Computed values

According to HSE06, TaWSSe3 (P-6m2) has a mean density of states in a window of roughly ±0.4 eV centred on EF of 0.330 states/eV per atom. According to r2SCAN, Zn6Se5Te (Cm, #8) has a cell length a of 15.06 Å, a unit-cell parameter b of 4.057 Å and a c-axis lattice parameter of 9.670 Å. At the optB86b-vdW level, a (0001) film of Ti3W4 (roughly 13 Å in thickness, corresponding to a {111} face of the cubic parent) shows a mean density of states in a window of roughly ±0.2 eV centred on EF of 0.976 states/eV per atom. At the r²SCAN+rVV10 level, PbSn3SeS3 (Cm, #8) shows a volume of 25.3 Å³ per atom. According to MS-B86bl, a neutral interstitial H atom (H_i) in TiPtSe3Te (P3m1, #156) (vs. pure elements, 24 atoms/cell) (remark: doubtful: it includes the strain energy of another functional's geometry) has a formation energy E_f of 1.04 eV. According to vdW-DF3-opt1, W substituting for Ti (W_Ti) in ZrTi2H4 (Fd-3m, #227) (sublattice concentration 1/16) (remark: doubtful: it includes the strain energy of another functional's geometry) has a ΔE_sub of 1.27 eV. According to r²SCAN+SOC, Ti substituting for Hf (Ti_Hf) in HfNi2Si2 (P4/nmm, #129) (sublattice concentration 1/8) has a mean density of states in a window of roughly ±0.4 eV centred on EF of 0.434 states/eV per atom. According to HSE06, a neutral Cu-on-Y antisite defect (Cu_Y) (next to 2 Cu and 5 Pd) in Y4Pd3Cu (Pmm2, #25) (cell size N_atoms = 32) has a mean density of states in a window of roughly ±0.4 eV centred on EF of 0.563 states/eV per atom. At the rVV10 level, a sheet of lanthanum triiodide (Cmcm, #63) (number of layers: 2) shows an E_vac − E_CBM of 4.13 eV. At the PBEsol level, Sr4SbBr5(1 0 0) surface (C2/m, #12) (9.2 Å thin film) shows an ionisation energy of 3.64 eV. At the r2SCAN level, Fr2CoF6 (Fm-3m, #225) shows a highest spin moment of any atom of 3.447 μB. According to optB86b-vdW, ZrNbN (P4/nmm, #129) (remark: doubtful: it includes the strain energy of another functional's geometry) has a formation enthalpy of -1.28 eV atom⁻¹.